Computed values

bare TiN(100) versus amorphous Si3N4 with 4.3 NH2 and 4.3 NH per nm², initial uptake of tricarbonyl(2,3-dimethylbutadiene)ruthenium after the inhibitor 3-hexyne (100 Pa; a full layer wherever it stays), precursor at 10 Pa | transition-state theory on optB88-vdW//r2SCAN+rVV10 (no better than guessing on published processes) (remark: r2SCAN+rVV10 missed its lab check on sticking probabilities; first steps on ideal surfaces, not a film's selectivity; one patch of a glass that a learned potential made; the limits are for a further step that takes 1 s or no time; the slab has a lower form; this approach missed its lab check on selectivity; uptake on TiN(100) is rough) | lower bound on log10 of the TiN(100):Si$_3$N$_4$ uptake-rate ratio at 150 °C -12.8 | lower bound on log10 of the TiN(100):Si$_3$N$_4$ uptake-rate ratio at 250 °C -13.4 | lower bound on log10 of the TiN(100):Si$_3$N$_4$ uptake-rate ratio at 350 °C -13.8 | upper-bound log10 uptake-rate ratio TiN(100)/Si$_3$N$_4$ at 150 °C -10.7 | upper-bound log10 uptake-rate ratio TiN(100)/Si$_3$N$_4$ at 250 °C -9.1 | upper-bound log10 uptake-rate ratio TiN(100)/Si$_3$N$_4$ at 350 °C -8.1